{"formula": "Be2CuGaSe4", "sg": "No. 121", "case": "(101) face", "xc": "r2SCAN+rVV10", "surface energy per unit area [J m⁻²]": 0.74}
{"formula": "orthorhombic CaZrO3", "sg": "Pnma", "case": "(001) surface", "xc": "r2SCAN+U", "surface energy per unit area [J m⁻²]": 1.30}
{"formula": "antiperovskite Er3InN", "case": "(210) face", "xc": "r2SCAN", "workfunction [eV]": 3.36}
{"formula": "HgLa3O2", "sg": "No. 99", "xc": "r2SCAN", "cell volume per atom [Å³/atom]": 27.3}
{"formula": "BaSSe2", "sg": "No. 113", "case": "(101) face", "xc": "r2SCAN", "surface energy per unit area [J m⁻²]": 0.33}
{"formula": "S4Y2Zn", "sg": "No. 227", "xc": "HSE06", "calculated lowest direct bandgap [eV]": 1.64}
{"formula": "As2Bi4Cd3", "sg": "No. 2", "case": "(010) face", "xc": "r2SCAN+rVV10", "workfunction [eV]": 4.19}
{"formula": "MoRu2V3", "sg": "No. 65", "xc": "r2SCAN", "net magnetization [Bohr magnetons per atom]": 0.00}
{"formula": "Ca5Al2Si2N8", "sg": "Pbcn", "xc": "G0W0@r2SCAN", "smallest direct bandgap in single-shot GW (G₀W₀) with spin–orbit effects [eV]": 4.73, "calculated minimum direct gap minus fundamental gap from G0W0 with spin-orbit coupling [eV]": 0.00}
{"formula": "Ba3Zn5In2O11", "sg": "F-43m", "xc": "r2SCAN", "volumetric mass density [g cm⁻³]": 6.38, "energy above the lowest-energy combination of other phases [meV/atom]": -20, "E_coh per atom [eV atom⁻¹]": 4.43}
{"formula": "AgCd2AlO4", "sg": "Pmn21", "xc": "r2SCAN", "compression modulus [GPa]": 109}
{"formula": "IrO4Ti", "sg": "No. 65", "case": "Ni_i defect", "xc": "r2SCAN", "binding energy E_b of one inserted Ni atom [eV]": -0.82, "V(host + one Ni atom) − V(host) [Å3]": 8.9, "net cell magnetic moment change ΔM for one added Ni atom [μ_B]": 3.57}
{"formula": "CsLiSe", "sg": "P4/nmm", "xc": "r2SCAN", "cell volume per atom [Å³/atom]": 29.2}
{"formula": "Mg4STe3", "sg": "No. 215", "xc": "r2SCAN+rVV10", "formation enthalpy [eV atom⁻¹]": -1.15}
{"formula": "BiSnTi6", "sg": "No. 38", "xc": "r2SCAN", "cell volume per atom [Å³/atom]": 18.6}
{"formula": "BP2Ru3Sc3", "sg": "No. 189", "xc": "r2SCAN", "modulus of elasticity in shear [GPa]": 117, "tensile modulus [GPa]": 290}
{"formula": "STe7Zn8", "sg": "No. 216", "xc": "r2SCAN+rVV10", "volumetric mass density [g cm⁻³]": 5.58, "energy above the lowest-energy combination of other phases [meV/atom]": 30, "E_coh per atom [eV atom⁻¹]": 2.69}
{"formula": "MnWO4", "sg": "P2/c", "case": "start: HSE06", "xc": "DFT (HSE06)", "bandgap of the HSE06 calculation used as input to G0W0 [eV]": 3.26}
{"formula": "Ca2Ge3Zn6", "sg": "No. 189", "xc": "r2SCAN", "net magnetization [Bohr magnetons per atom]": 0.00}
{"formula": "K2Mo2O7", "sg": "P-1", "case": "(001) surface", "xc": "r2SCAN", "surface energy per unit area [J m⁻²]": 0.25}
{"formula": "Ag3Ca4Zn", "sg": "No. 25", "xc": "r2SCAN", "modulus of elasticity in shear [GPa]": 17, "tensile modulus [GPa]": 43}
{"formula": "Cu4O(AsO4)2", "sg": "P-1", "xc": "r2SCAN", "calculated bandgap energy [eV]": 1.24}
{"formula": "Ba2Ge2MnO7", "sg": "No. 113", "case": "(102) face", "xc": "r2SCAN+U", "surface energy per unit area [J m⁻²]": 0.90}
{"formula": "titanium aluminum carbide 312 MAX phase", "case": "dilute P solute", "xc": "r2SCAN", "ΔH_sol(P) [eV]": -1.49, "E_sol(P) at the solubility limit [eV]": 0.79, "ΔV per P atom [Å3]": -5.3}